{"formula": "acid hydrolysis of the Si–N bond in the SiCN cluster model SiF3-NHCH3 by aqueous H3O⁺", "case": "explicit solvation by 3 further H2O, 1 mol dm⁻³ etchant, by an associative mechanism", "xc": "ωB97M-V/C-PCM//B3LYP-D4", "remark": "this method missed its lab check; probably too high, as the hydronium must stay beside the bond; ωB97M-V's Si-N barriers are far below those from measured etch rates", "largest free energy barrier at 25 °C measured from the reactants or any preceding on- or off-pathway minimum [kJ mol⁻¹]": 69.0, "log10 of the pseudo-first-order Eyring rate constant per bond in s⁻¹ at 25 °C and 1 mol/L etchant": 0.7}
{"formula": "aqueous cleavage of the Si-C bond of Si(OH)2-CH2 in the ring Si(OH)2CH2(SiH2CH2) (a cluster model of SiC or SiCO) by HF", "case": "explicit solvation by 3 further H2O, 1 mol dm⁻³ etchant, by an associative mechanism", "xc": "PBE0-D3(BJ)/SMD//B3LYP-D4", "remark": "this method missed its lab check", "ΔG‡ at 25 °C (maximum rise in G from the reactants or any prior minimum) [kJ mol⁻¹]": 95.2, "log10 of the pseudo-first-order Eyring rate constant per bond in s⁻¹ at 25 °C and 1 mol/L etchant": -3.9}
{"formula": "the aqueous cleavage of the Si-N bond of Si(NH2)3-NH2 (a cluster model of silicon nitride) by HF", "case": "4 further explicit waters, etchant at 1 mol/L, associative path", "xc": "DLPNO-CCSD(T)/CBS//B3LYP-D4 plus ωB97M-V/SMD solvation", "remark": "this method missed its lab check; ωB97M-V's Si-N barriers are far below those from measured etch rates", "ΔG‡ at 25 °C (maximum rise in G from the reactants or any prior minimum) [kJ mol⁻¹]": 18.5, "log10 of the pseudo-first-order Eyring rate constant per bond in s⁻¹ at 25 °C and 1 mol/L etchant": 9.6}
{"formula": "Ge–Ge bond scission by OH⁻ in water for the germanium model cluster Ge(GeH3)(OH)2–GeH3", "case": "explicit solvation by 2 further H2O, 1 mol dm⁻³ etchant, by an associative mechanism", "xc": "LC-ωPBE-D3(BJ)/SMD//B3LYP-D4", "remark": "this method missed its lab check; ωB97M-V's barriers for Ge and SiGe are far above those from measured etch rates", "ΔG‡ at 25 °C (maximum rise in G from the reactants or any prior minimum) [kJ mol⁻¹]": 70.4, "log10 of the pseudo-first-order Eyring rate constant per bond in s⁻¹ at 25 °C and 1 mol/L etchant": 0.5}
{"formula": "SiF3-C2H5 cluster (modelling a low-k film, as deposited or after a plasma) undergoing Si-C bond cleavage by HF in water", "case": "explicit solvation by 3 further H2O, 1 mol dm⁻³ etchant, by an associative mechanism", "xc": "ωB97M-V/SMD//B3LYP-D4", "remark": "this method missed its lab check", "ΔG‡ at 25 °C (maximum rise in G from the reactants or any prior minimum) [kJ mol⁻¹]": 136.5, "log10 of the pseudo-first-order Eyring rate constant per bond in s⁻¹ at 25 °C and 1 mol/L etchant": -11.1, "Eyring log(k2/M⁻¹ s⁻¹) per bond at 25 °C and infinite dilution": -11.1}
{"formula": "acid hydrolysis of the W–O bond in the WO3 cluster model WO2(OH)-OWO2OH by aqueous H3O⁺", "case": "hydrolysis reaction, 4 additional explicit waters, etchant concentration 1 mol/L", "xc": "PBE0-D3(BJ)/SMD//B3LYP-D4", "remark": "this method missed its lab check; the vibrations don't confirm a saddle; the metal has fewer neighbors than in many solids, so may react far more easily than its film; the metal may hold too few waters; ωB97M-V's barriers on metals are below measured ones; forms with a further bridge, which can be much lower, were left out", "ΔG‡ at 25 °C (maximum rise in G from the reactants or any prior minimum) [kJ mol⁻¹]": 38.0, "log10 of the pseudo-first-order Eyring rate constant per bond in s⁻¹ at 25 °C and 1 mol/L etchant": 6.1}
{"formula": "Si-Si bond cleavage in Si(SiH3)(OH)2-SiH3 (a cluster model of silicon) by HF2⁻ in aqueous solution", "case": "A-type (associative) path, +1 explicit H2O, 1 M etchant", "xc": "ωB97M-V/C-PCM//B3LYP-D4", "remark": "this method missed its lab check; with so few waters the barrier may be far off", "ΔG‡ at 25 °C (maximum rise in G from the reactants or any prior minimum) [kJ mol⁻¹]": 47.8, "log10 of the pseudo-first-order Eyring rate constant per bond in s⁻¹ at 25 °C and 1 mol/L etchant": 4.4}
{"formula": "cleavage of the Ge–Si bond by aqueous NH2O⁻ in the Ge(OH)3-SiH3 cluster model of SiGe", "case": "explicit solvation by 3 further H2O, 1 mol dm⁻³ etchant, by an associative mechanism", "xc": "PBE0-D3(BJ)/SMD//B3LYP-D4", "remark": "this method missed its lab check; B3LYP-D4 and ωB97M-V disagree, so the saddle may be misplaced; ωB97M-V's barriers for Ge and SiGe are far above those from measured etch rates", "ΔG‡ at 25 °C (maximum rise in G from the reactants or any prior minimum) [kJ mol⁻¹]": 105.7, "log10 of the pseudo-first-order Eyring rate constant per bond in s⁻¹ at 25 °C and 1 mol/L etchant": -5.7}
{"formula": "acid hydrolysis of the Al–O bond in the Al2O3 cluster model AlF2(H2O)-OAl(OH)2(H2O) by aqueous H3O⁺", "case": "hydrolysis reaction, 3 additional explicit waters, etchant concentration 1 mol/L", "xc": "ωB97M-V/SMD//B3LYP-D4", "remark": "this method missed its lab check; the metal has fewer neighbors than in many solids, so may react far more easily than its film; the metal may hold too few waters; ωB97M-V's barriers on metals are below measured ones; forms with a further bridge, which can be much lower, were left out", "ΔG‡ at 25 °C (maximum rise in G from the reactants or any prior minimum) [kJ mol⁻¹]": 42.2, "log10 of the pseudo-first-order Eyring rate constant per bond in s⁻¹ at 25 °C and 1 mol/L etchant": 5.4}
{"formula": "Si(OH)3-GeH3 + ClO⁻ reaction in aqueous solution (Si–Ge bond oxidation, SiGe cluster model)", "case": "concerted oxidation with 3 additional explicit waters, etchant concentration 1 mol L⁻¹", "xc": "PBE0-D3(BJ)/SMD//B3LYP-D4", "remark": "this method missed its lab check; only the oxidant's O transfer was searched, and its Cl transfer may be much faster; ωB97M-V's barriers for Ge and SiGe are far above those from measured etch rates", "ΔG‡ at 25 °C (maximum rise in G from the reactants or any prior minimum) [kJ mol⁻¹]": 42.0, "log10 of the pseudo-first-order Eyring rate constant per bond in s⁻¹ at 25 °C and 1 mol/L etchant": 5.4}
{"formula": "the aqueous oxidation of the Si-Si bond of Si(OH)F-Si on an edge of a ten-atom cage cut from silicon and capped with H, as on a (100) face (a cluster model of silicon) by H2O2 with HF", "case": "3 further explicit waters, etchant at 1 mol/L, its parts already together, an alternative to the lowest path found, multistep oxidation", "xc": "r²SCAN-D4/SMD//B3LYP-D4", "remark": "this method missed its lab check", "ΔG‡ at 25 °C (maximum rise in G from the reactants or any prior minimum) [kJ mol⁻¹]": 45.0}
{"formula": "oxidative reaction of H2O2 with the Si–H bond of Si(SiH3)(SnH3)(OH)–H (a molecular model of SiGeSn) in aqueous medium", "case": "concerted oxidation with 3 additional explicit waters, etchant concentration 1 mol L⁻¹", "xc": "ωB97M-V/SMD//B3LYP-D4", "remark": "this method missed its lab check; a lower path may exist", "ΔG‡ at 25 °C (maximum rise in G from the reactants or any prior minimum) [kJ mol⁻¹]": 135.2, "log10 of the pseudo-first-order Eyring rate constant per bond in s⁻¹ at 25 °C and 1 mol/L etchant": -10.9, "Eyring log(k2/M⁻¹ s⁻¹) per bond at 25 °C and infinite dilution": -10.9}
{"formula": "the aqueous cleavage of the Si-Si bond of SiHF2-SiH3 (a cluster model of silicon) by water (helped by NH3)", "case": "3 further explicit waters, etchant at 1 mol/L, an alternative to the lowest path found, associative path", "xc": "r²SCAN-D4/SMD//B3LYP-D4", "remark": "this method missed its lab check", "ΔG‡ at 25 °C (maximum rise in G from the reactants or any prior minimum) [kJ mol⁻¹]": 55.0}
{"formula": "the aqueous cleavage of the Ti-N bond of Ti(NH2)3-NHTi(NH2)3 (a cluster model of a nitrogen-rich nitride of Ti) by HO2⁻ (keeping its O-O bond)", "case": "3 further explicit waters, etchant at 1 mol/L, an alternative to the lowest path found, a path on which the metal first binds the new group", "xc": "ωB97M-V/SMD//B3LYP-D4", "remark": "this method missed its lab check; the metal has fewer neighbors than in many solids, so may react far more easily than its film; the metal may hold too few waters; ωB97M-V's barriers on metals are below measured ones; forms with a further bridge, which can be much lower, were left out", "ΔG‡ at 25 °C (maximum rise in G from the reactants or any prior minimum) [kJ mol⁻¹]": 45.9}
{"formula": "the aqueous cleavage of the Sn-O bond of Sn(CH3)2(OH)-OSn(OH)2CH3 (a cluster model of a tin-oxo resist) by OH⁻", "case": "3 further explicit waters, etchant at 1 mol/L, hydrolysis", "xc": "LC-ωPBE-D3(BJ)/SMD//B3LYP-D4", "remark": "this method missed its lab check; rough, as its top isn't a saddle; the metal has fewer neighbors than in many solids, so may react far more easily than its film; the metal may hold too few waters; ωB97M-V's barriers on metals are below measured ones; forms with a further bridge, which can be much lower, were left out", "ΔG‡ at 25 °C (maximum rise in G from the reactants or any prior minimum) [kJ mol⁻¹]": 13.9, "log10 of the pseudo-first-order Eyring rate constant per bond in s⁻¹ at 25 °C and 1 mol/L etchant": 10.4}
{"formula": "water-induced Ge–O bond scission in aqueous Ge(OGeH3)2(OH)-OGeH3 (a molecular model of GeO2)", "case": "extra explicit H2O: 3, medium: pure water, path: associative, not the lowest found", "xc": "ωB97M-V/SMD//B3LYP-D4", "remark": "this method missed its lab check", "ΔG‡ at 25 °C (maximum rise in G from the reactants or any prior minimum) [kJ mol⁻¹]": 68.1}
{"formula": "the aqueous oxidation of the Si-Ge bond of SiH2(OH)-GeH3 (a cluster model of SiGe) by H2O2 with HF", "case": "3 further explicit waters, etchant at 1 mol/L, its parts already together, multistep oxidation", "xc": "LC-ωPBE-D3(BJ)/SMD//B3LYP-D4", "remark": "this method missed its lab check; ωB97M-V's barriers for Ge and SiGe are far above those from measured etch rates", "ΔG‡ at 25 °C (maximum rise in G from the reactants or any prior minimum) [kJ mol⁻¹]": 103.1, "base-10 logarithm of the per-bond Eyring rate in s⁻¹ at 25 °C and a pre-associated etchant concentration of 1 mol L⁻¹": -5.3}
{"formula": "B-O cleavage by aqueous H2PO4⁻ etchant in a B(OH)F-OSi(OH)3 cluster model of BSG (borosilicate glass)", "case": "associative alternative to the lowest reaction path identified, at 1 M etchant with 3 more explicit waters", "xc": "ωB97M-V/SMD//B3LYP-D4", "remark": "this method missed its lab check; rough, as a constrained structure stands in for a saddle", "ΔG‡ at 25 °C (maximum rise in G from the reactants or any prior minimum) [kJ mol⁻¹]": 44.1}
{"formula": "the aqueous cleavage of the Ge-Ge bond of GeH2(GeH3)-GeH3 (a cluster model of germanium) by HF", "case": "4 further explicit waters, etchant at 1 mol/L, direct path with no adduct", "xc": "ωB97M-V/SMD//B3LYP-D4", "remark": "this method missed its lab check; a structure keeps a stray imaginary mode; ωB97M-V's barriers for Ge and SiGe are far above those from measured etch rates", "ΔG‡ at 25 °C (maximum rise in G from the reactants or any prior minimum) [kJ mol⁻¹]": 152.4, "log10 of the pseudo-first-order Eyring rate constant per bond in s⁻¹ at 25 °C and 1 mol/L etchant": -13.9, "Eyring log(k2/M⁻¹ s⁻¹) per bond at 25 °C and infinite dilution": -13.9}